Calculated properties

compound, case, functional, remark, result
La-doped monoclinic ZrO₂ (P21/c) with La on 6.25% of cation sites and charge-compensating vacancies on 1.56% of O sites, "coherent with the (111) plane of the polar phase at 0% biaxial strain, in its own most stable orientation, one SQS supercell (Zr₃₀La₂O₆₃)", HSE06 on r2SCAN+rVV10 geometries, not checked against measurements; the monoclinic phase is strongly distorted, calculated electronic band gap (counting any defect levels) 4.90 eV
"antipolar orthorhombic (Pbca) HfO₂ doped with 12.5 cat.% La, charge-compensated by oxygen vacancies on 3.12% of the O sites", "coherent with the (111) plane of the polar phase at +2% biaxial strain, in its own most stable orientation, one SQS supercell (Hf₂₈La₄O₆₂)", HSE06 on r2SCAN+rVV10 geometries, not checked against measurements, calculated electronic band gap (counting any defect levels) 5.50 eV
"AlN:Zn,Hf (8.33 and 8.33 cat%, respectively), layered hexagonal structure with the layers fixed flat", "Al₄₀Zn₄Hf₄N₄₈ SQS supercell, one configuration, coherent with wurtzite (0001) at -3% biaxial strain", LDA, the same calculation in HSE06 missed its lab check, calculated electronic band gap (counting any defect levels) 2.09 eV
CaTiO₃-based perovskite alloy with 4 Sr on the Ca sublattice and 4 Zr on the Ti sublattice per 8 formula units, "SG P1, 1 SQS cell, unstressed", DD-PBE0 on r2SCAN+rVV10 geometries, not checked against measurements, calculated electronic band gap 4.51 eV
Ce-alloyed polar Pca2₁ ZrO₂ with Ce on 12.5% of cation sites, "coherent with the (001) plane of the polar phase at -2% biaxial strain, in its own most stable orientation, one SQS supercell (Zr₂₈Ce₄O₆₄)", LDA, not checked against measurements, calculated electronic band gap (counting any defect levels) 2.11 eV
anatase-type TiO₂ with Ti-site co-doping by 1 Nd and 1 Ta per 16 formula units, "most stable of the configurations tested, unstressed, P1 space group", r2SCAN+rVV10, not checked against measurements; 4f levels left out, calculated electronic band gap 2.50 eV
"Ba-Mo co-doped m-ZrO₂ (P21/c), 3.12 cat% Ba and 3.12 cat% Mo", "unstressed, disorder represented by a single Zr₃₀BaMoO₆₄ quasirandom cell", LDA, not checked against measurements, calculated electronic band gap (counting any defect levels) 1.50 eV
"Zn/Mo co-substituted Pca2₁ ZrO₂ (Zn on 6.25% of cation sites, Mo on 6.25% of cation sites)", "σ = 0, one Zr₂₈Zn₂Mo₂O₆₄ SQS supercell, coherent polarization reversal with polar/spacer layer exchange", HSE06 on r2SCAN+rVV10 geometries, -, calculated electronic band gap (at the transition state) 3.21 eV
"antipolar orthorhombic (Pbca) ZrO₂ doped with 3.12 cat.% Zn, charge-compensated by oxygen vacancies on 1.56% of the O sites", "coherent with the (111) plane of the polar phase at +2% biaxial strain, in its own most stable orientation, one SQS supercell (Zr₃₁ZnO₆₃)", HSE06 on r2SCAN+rVV10 geometries, not checked against measurements, calculated electronic band gap (counting any defect levels) 5.03 eV
non-polar orthorhombic (Pbcn) ZrO2 with Ba on 6.25% of the cation sites and Nb on 12.5% of the cation sites, "stress-free, one quasi-random Zr26Nb4Ba2O64 cell", r²SCAN, not checked against measurements, calculated electronic band gap (counting any defect levels) 3.55 eV
monolayer H-MoTe2 on a polar monolayer of CuGaP2Se6, "√3×√3 on 1×1 cells, rotated by 30°, the polar layer strained to fit, the polar layer's dipole towards H-MoTe2, which lies on its side with the Cu", HSE06 on r2SCAN+rVV10 geometries, "not checked against measurements; the polarity is only the starting one, as the polar layer doesn't keep both", calculated electronic band gap 1.28 eV
layered hexagonal (held flat) ZnO with Li on 8.33% of the cation sites and B on 8.33% of the cation sites, "stress-free, one quasi-random Zn40Li4B4O48 cell", HSE06 on r2SCAN+rVV10 geometries, this method missed its lab check, calculated electronic band gap (counting any defect levels) 2.52 eV
zinc blende AlN with Mg on 16.7% of the cation sites and Ge on 16.7% of the cation sites, "stress-free, one quasi-random Al32Mg8Ge8N48 cell", GGA-PBEsol, the same calculation in HSE06 missed its lab check, calculated electronic band gap (counting any defect levels) 2.50 eV
bilayer of H-WSeTe (Se-W-Te from the bottom) in AbA CbC stacking, "stacking sequence read from the bottom up, capital letters denote anions", LDA, not checked against measurements, calculated electronic band gap 0.94 eV
layered hexagonal (held flat) AlN with Mg on 25% of the cation sites and Sn on 25% of the cation sites, "stress-free, one quasi-random Al24Mg12Sn12N48 cell", HSE06 on r2SCAN+rVV10 geometries, this method missed its lab check, calculated electronic band gap (counting any defect levels) 1.91 eV
tetragonal (P42/nmc) HfO2 with Y on 3.12% of the cation sites and V on 3.12% of the cation sites, "stress-free, one quasi-random Hf30YVO64 cell", LDA, "not checked against measurements; the tetragonal cell is distorted, and is tetragonal only on average", calculated electronic band gap (counting any defect levels) 2.35 eV
a parallel bilayer of CdCl2 in AbC BcA stacking, "sites lettered from the bottom, anions in capitals", HSE06 on r2SCAN+rVV10 geometries, not checked against measurements, calculated electronic band gap 5.22 eV
rs-Al₀.₇₅Sc₀.₂₅N doped with 2.08 cation% Ca and 2.08 anion% O, "unstressed, disorder represented by a single Al₃₅Sc₁₂CaN₄₇O quasirandom cell", HSE06 on r2SCAN+rVV10 geometries, this method missed its lab check, calculated electronic band gap (counting any defect levels) 2.96 eV
polar Pca2₁ Hf₀.₅Zr₀.₅O₂ containing Y on 12.5% of cation sites together with compensating O-site vacancies on 3.12% of O sites, "(001) film, 0% biaxial strain, Hf₁₄Zr₁₄Y₄O₆₂ SQS cell, homogeneous polarization switching via Pbcm with O crossing the cation planes", HSE06 on r2SCAN+rVV10 geometries, -, calculated electronic band gap (at the transition state) 4.75 eV
"antipolar orthorhombic (Pbca) Hf₀.₅Zr₀.₅O₂ doped with 6.25 cat.% Sr, charge-compensated by oxygen vacancies on 3.12% of the O sites", "coherent with the (111) plane of the polar phase at -2% biaxial strain, in its own most stable orientation, one SQS supercell (Hf₁₅Zr₁₅Sr₂O₆₂)", HSE06 on r2SCAN+rVV10 geometries, not checked against measurements, calculated electronic band gap (counting any defect levels) 5.62 eV
B4 GaN with 4.17% As occupancy of the anion site, "homogeneous ferroelectric switching via the layered hexagonal (h-BN-like) state, Ga₄₈N₄₆As₂ supercell, zero external stress", HSE06 on r2SCAN+rVV10 geometries, -, calculated electronic band gap (at the transition state) 2.24 eV
"P42/nmc tetragonal Hf₀.₅Zr₀.₅O₂, La on 12.5% of cation sites, compensating O vacancies on 3.12% of O sites", "coherent with the (111) plane of the polar phase at -2% biaxial strain, in its own most stable orientation, one SQS supercell (Hf₁₄Zr₁₄La₄O₆₂)", HSE06 on r2SCAN+rVV10 geometries, "not checked against measurements; the tetragonal cell is distorted, and is tetragonal only on average", calculated electronic band gap (counting any defect levels) 5.39 eV
"HfSSe(S-Hf-Se)/ZrS₂ in AbC BcA stacking, HfSSe on top and its atoms listed from the bottom", "atomic planes listed from the bottom, A/B/C for anions, layers strained to share one in-plane unit cell", HSE06 on r2SCAN+rVV10 geometries, not checked against measurements, calculated electronic band gap 1.19 eV
polar orthorhombic (Pca21) HfO2 with Sn on 6.25% of the cation sites, "(111) film at +2% biaxial strain, one quasi-random Hf30Sn2O64 cell", GGA-PBEsol, not checked against measurements, calculated electronic band gap (counting any defect levels) 3.76 eV